Calculated properties

r²SCAN+rVV10 gives LaSrTlBr6 in P-31c, #163 a field gradient Vzz (La) of 1.64 ×10²¹ V/m², a field gradient's asymmetry (La) of 0.00, a quadrupole coupling size (La) of 8.17 MHz, a highest NQR line (La) of 1.75 MHz, a field gradient Vzz (Br) of -6.98 ×10²¹ V/m² and a field gradient's asymmetry (Br) of 0.57. r2SCAN meta-GGA predicts that InPt7 in Fm-3m, #225 has a bulk modulus of 244 GPa. r2SCAN meta-GGA gives GaLaSrGe in Amm2, #38 an elastic constant (C44) of 26.7 GPa, an elastic constant (C55) of 25.4 GPa and an elastic constant (C66) of 50.6 GPa. r2SCAN meta-GGA predicts that Ca3Si2As4 in C2/c, #15 has a bulk modulus of 52 GPa. r2SCAN meta-GGA gives Hf6C3O2N in C2/m, #12 an absorption of a small sphere in water (400 to 700 nm) of 40 μm²/μm³ and an absorption of a small sphere in water (700 to 1350 nm) of 4.1 μm²/μm³. r2SCAN meta-GGA predicts that Mn4ZnN3 in P63/mmc, #194 has a largest spin moment within a sphere of 3.22 μB and a best other order less best altermagnet of -173 meV per magnetic atom. r2SCAN meta-GGA gives Pt3Gd in Pm-3m, #221 an elastic constant (C11) of 253 GPa, an elastic constant (C12) of 146 GPa and an elastic constant (C44) of 86.1 GPa. r2SCAN meta-GGA gives ZnInGa2 in P21/m an electrons per atom (filled shells, Zn 3d) of 9.9, a band centre from the Fermi level (filled shells, Zn 3d) of -7.90 eV, an electrons per atom (filled shells, In 5s) of 1.3, a band centre from the Fermi level (filled shells, In 5s) of -4.75 eV, an electrons per atom (filled shells, In 5p) of 1.8 and a band centre from the Fermi level (filled shells, In 5p) of -4.11 eV. r2SCAN meta-GGA predicts that PtNi2Mg8 in C2/m, #12 has a reflectance (450 nm) of 70 %, a reflectance (550 nm) of 70 %, a reflectance (633 nm) of 65 % and a reflectance (650 nm) of 65 %. r2SCAN meta-GGA gives PtPd8CaSr2 in R-3m, #166 a mean Bader basin volume (Sr) of 17.1 Å³, a mean Bader basin volume (Ca) of 14.2 Å³, a mean Bader basin volume (Pd) of 19.6 Å³ and a mean Bader basin volume (Pt) of 22.8 Å³. r²SCAN+U+rVV10 predicts that VLiCsCl6 in P312, #149 has a calculated band gap of 1.1 eV. r2SCAN meta-GGA predicts that Ni2VNb in P4/mmm, #123 has a magnetic moment of 0.0 μB per atom.